{"compound": "TaCo2", "space_group": "Fd-3m", "system": "substitutional palladium on the tantalum site (PdTa), 1 in 8", "method": "r²SCAN", "near-Fermi-level density of states (DOS, window half-width ≈ 0.4 eV) [states/eV per atom]": 1.111, "electron spin polarization in an energy window around EF [%]": -19.22, "total spin magnetic moment of the cell [μB]": 20.91, "highest spin magnetic moment among all atomic sites [μB]": 1.439}
{"compound": "YbPd2Si2", "space_group": "I4/mmm", "method": "r²SCAN", "near-Fermi-level density of states (DOS, window half-width ≈ 0.4 eV) [states/eV per atom]": 0.494}
{"compound": "A15 W3Si", "space_group": "Pm-3n", "system": "neutral W vacancy, 32-atom cell", "method": "HSE", "near-Fermi-level density of states (DOS, window half-width ≈ 0.4 eV) [states/eV per atom]": 0.353}
{"compound": "AgCu3Al2", "space_group": "P3m1", "system": "neutral Cu vacancy (site 3 of 3), 54-atom cell", "method": "HSE", "near-Fermi-level density of states (DOS, window half-width ≈ 0.4 eV) [states/eV per atom]": 0.229}
{"compound": "Ag3Sn", "space_group": "I4/mmm", "system": "neutral silver vacancy (VAg) (site 1 of 2), 32-atom cell", "method": "GGA-PBEsol", "near-Fermi-level density of states (DOS, window half-width ≈ 0.4 eV) [states/eV per atom]": 0.275}
{"compound": "Sr2CaPd4Sb3", "space_group": "P-4m2", "method": "r²SCAN+SOC", "near-Fermi-level density of states (DOS, window half-width ≈ 0.4 eV) [states/eV per atom]": 0.425}
{"compound": "titanium trialuminide (TiAl3)", "space_group": "I4/mmm", "system": "substitutional cadmium on the titanium site (CdTi) (site 2 of 2), 12.5% Cd", "method": "GGA-PBEsol", "near-Fermi-level density of states (DOS, window half-width ≈ 0.4 eV) [states/eV per atom]": 0.364}
{"compound": "HfFeB4", "space_group": "Cmmm", "method": "optB86b-vdW", "near-Fermi-level density of states (DOS, window half-width ≈ 0.4 eV) [states/eV per atom]": 0.344}
{"compound": "TaIr", "space_group": "Pmma", "system": "substitutional platinum on the iridium site (PtIr) (site 2 of 2), 1 in 12", "method": "r²SCAN+rVV10", "near-Fermi-level density of states (DOS, window half-width ≈ 0.4 eV) [states/eV per atom]": 0.696}
{"compound": "Sc5SiS5", "space_group": "C2/m", "system": "substitutional lutetium on the scandium site (LuSc) (site 1 of 3), 1 in 20", "method": "GGA-PBEsol", "near-Fermi-level density of states (DOS, window half-width ≈ 0.4 eV) [states/eV per atom]": 0.214}
{"compound": "Nb6CN5", "space_group": "P-6m2", "system": "substitutional bismuth on the niobium site (BiNb) (site 1 of 3), 1 in 24", "method": "r²SCAN+SOC", "near-Fermi-level density of states (DOS, window half-width ≈ 0.4 eV) [states/eV per atom]": 0.274}
{"compound": "Ti3NTe", "space_group": "Cmcm", "system": "neutral Te-on-Ti antisite (site 1 of 2), 30-atom cell", "method": "r²SCAN", "near-Fermi-level density of states (DOS, window half-width ≈ 0.4 eV) [states/eV per atom]": 0.628}
{"compound": "LaPd2Al3", "space_group": "P6/mmm", "system": "In substituting for Al, 16.7% In", "method": "rSCAN", "near-Fermi-level density of states (DOS, window half-width ≈ 0.4 eV) [states/eV per atom]": 0.446}
{"compound": "Zr5Te6", "space_group": "P-3m1", "system": "substitutional titanium on the zirconium site (TiZr) (site 4 of 4), 1 in 15", "method": "GGA-PBEsol", "near-Fermi-level density of states (DOS, window half-width ≈ 0.4 eV) [states/eV per atom]": 0.606}
{"compound": "Mg5Ag4Cu", "space_group": "P4/mmm", "system": "neutral magnesium vacancy (VMg) (site 1 of 3), 40-atom cell", "method": "r²SCAN+D4", "near-Fermi-level density of states (DOS, window half-width ≈ 0.4 eV) [states/eV per atom]": 0.289}
{"compound": "Ca6CuPtAu", "space_group": "P312", "method": "OFR2", "near-Fermi-level density of states (DOS, window half-width ≈ 0.4 eV) [states/eV per atom]": 0.572}
{"compound": "ScZrRuAg", "space_group": "P4mm", "system": "neutral Ru vacancy, 32-atom cell", "method": "HSE", "near-Fermi-level density of states (DOS, window half-width ≈ 0.4 eV) [states/eV per atom]": 0.600}
{"compound": "Sn2SiGe2", "space_group": "Cm", "method": "rev-vdW-DF2", "near-Fermi-level density of states (DOS, window half-width ≈ 0.4 eV) [states/eV per atom]": 0.096}
{"compound": "HfZrNbN3", "space_group": "P-6m2", "system": "neutral nitrogen vacancy (VN) (next to 3 Nb and 3 Zr), 48-atom cell", "method": "GGA-PBEsol", "near-Fermi-level density of states (DOS, window half-width ≈ 0.4 eV) [states/eV per atom]": 0.306}
{"compound": "tricopper silicide (Cu3Si)", "space_group": "C2/m", "system": "substitutional bismuth on the silicon site (BiSi), 1 in 8", "method": "vdW-DF3-opt2", "near-Fermi-level density of states (DOS, window half-width ≈ 0.4 eV) [states/eV per atom]": 0.306}
{"compound": "Hf3Ru4Ge", "space_group": "Pmmm", "system": "substitutional arsenic on the germanium site (AsGe), 1 in 4", "method": "r²SCAN", "near-Fermi-level density of states (DOS, window half-width ≈ 0.4 eV) [states/eV per atom]": 0.274}
{"compound": "SrPdSn3", "space_group": "I4mm", "system": "Ca substituting for Sr, 1 in 5", "method": "GGA-PBEsol", "near-Fermi-level density of states (DOS, window half-width ≈ 0.4 eV) [states/eV per atom]": 0.319}
{"compound": "NiAu7", "space_group": "Fm-3m", "system": "neutral Ni vacancy, 32-atom cell", "method": "GGA-PBEsol", "remark": "doubtful: the average over energy may be far from the value at the Fermi level itself, and can even change the other way", "near-Fermi-level density of states (DOS, window half-width ≈ 0.4 eV) [states/eV per atom]": 0.486}
{"compound": "Ta2NbWC2", "space_group": "P3m1", "system": "neutral tungsten self-interstitial (W_i), 24-atom cell", "method": "r²SCAN", "near-Fermi-level density of states (DOS, window half-width ≈ 0.4 eV) [states/eV per atom]": 0.398}